r²SCAN gives N3NpRa2 (Cmme) a distance to the next valence band of its spin of 0.01 eV.

r²SCAN predicts that Ca7MnN6 (Pbcn) has a distance to the next valence band of its spin of 0.00 eV.

r²SCAN gives CrHO2Sr (P4/mmm) a distance to the next valence band of its spin of 0.67 eV.

r2SCAN+U predicts that Co5O8 (C2) has a distance to the next valence band of its spin of 0.01 eV.

r²SCAN gives CuF12Na6 (R-3) a distance to the next valence band of its spin of 0.00 eV and a distance to the valence top of the other spin of 0.70 eV.

r2SCAN+U+rVV10 gives Br5MnTl3 (I4/mcm) a distance to the next valence band of its spin of 0.00 eV.

r2SCAN+U predicts that Pr2ZnMnO6 (C2/m) has a distance to the next valence band of its spin of 0.02 eV.

r2SCAN+rVV10 predicts that Ce2NpRb3S6 (C2/m) has a distance to the next valence band of its spin of 0.00 eV and a distance to the valence top of the other spin of 2.18 eV.

r2SCAN+rVV10 predicts that In3Se8UY3 (R-3m) has a distance to the next valence band of its spin of 0.31 eV.

r2SCAN+U gives Ce(CO3)F (P-62c) a distance to the next valence band of its spin of 0.00 eV and a distance to the valence top of the other spin of 1.92 eV.

r²SCAN gives Cu2O9RhSr3 (P-3m1) a distance to the next valence band of its spin of 0.01 eV.

r²SCAN predicts that Fe2N4Sr3 (Pnna) has a distance to the next valence band of its spin of 0.00 eV.

r²SCAN predicts that Cu2LaO8Ra2Ta (P4/mmm) has a distance to the next valence band of its spin of 0.00 eV.

r2SCAN+rVV10 gives C4H16ClN8NpO6 (C2/c) a distance to the next valence band of its spin of 0.00 eV and a distance to the valence top of the other spin of 1.60 eV.

r2SCAN+U gives FeK2NpO6 (Fm-3m) a distance to the next valence band of its spin of 0.00 eV.

r2SCAN+U+rVV10 predicts that cesium hexabromotungstate(IV) (Cs2WBr6) (Fm-3m) has a distance to the next valence band of its spin of 0.01 eV.

r2SCAN+U+rVV10 predicts that Br3FrNi (P6_3/mmc) has a distance to the next valence band of its spin of 0.00 eV.

r2SCAN+rVV10 predicts that Br8PuRbSr2 (P2/m) has a distance to the next valence band of its spin of 0.04 eV and a distance to the valence top of the other spin of 1.06 eV.

r²SCAN gives BaN6Pu2Sr3 (C2/m) a distance to the next valence band of its spin of 0.00 eV.

r²SCAN gives F8K2NaSn (P2/m) a distance to the next valence band of its spin of 0.13 eV and a distance to the valence top of the other spin of 0.27 eV.

r2SCAN+U predicts that F5FePb (C2/c) has a distance to the next valence band of its spin of 0.64 eV.

r2SCAN+rVV10 gives Fr3O4Tc (Pmn2_1) a distance to the next valence band of its spin of 0.00 eV.

r2SCAN+U gives F9Hg2NiRb3 (P-3m1) a distance to the next valence band of its spin of 0.21 eV.

r2SCAN+rVV10 predicts that Br2HPu (R3m) has a distance to the next valence band of its spin of 0.00 eV and a distance to the valence top of the other spin of 0.02 eV.

r²SCAN predicts that CaGdCuS3 (Cmcm) has a distance to the next valence band of its spin of 0.00 eV.

r2SCAN+rVV10 gives KCuAuBr6 (P1) a distance to the next valence band of its spin of 0.17 eV.

r²SCAN gives NiRbRhS3 (P2_1/m) a distance to the next valence band of its spin of 0.11 eV.

r²SCAN predicts that GdO3Y (Pnma) has a distance to the next valence band of its spin of 0.00 eV.

r2SCAN+U predicts that LaO7Ti3 (P2_1/m) has a distance to the next valence band of its spin of 0.00 eV.

r2SCAN+U+rVV10 predicts that Br5FeKLi (C2/c) has a distance to the next valence band of its spin of 0.00 eV.

r²SCAN predicts that O8PuRb3V2 (P-3m1) has a distance to the next valence band of its spin of 0.02 eV and a distance to the valence top of the other spin of 2.96 eV.

r2SCAN+U gives CsK2MnO8P2 (C2/m) a distance to the next valence band of its spin of 0.01 eV.